crystal & system & functional & remark & total spin moment for q = +7 [Bohr magnetons] \\
\hline
sapphire (alumina) & carbon-for-oxygen substitution complexed with a silicon-for-aluminum substitution (CO–SiAl) & hybrid DFT (HSE06) & the host may rearrange around C_O–Si_Al(+7); C_O–Si_Al(+7) may not be converged & 0 \\